First-principles data

orthorhombic Au2MoTa (Cmmm)
functional: DFT-PBEsol
remark: without LO-TO splitting
highest optical phonon frequency at Γ: 193 1/cm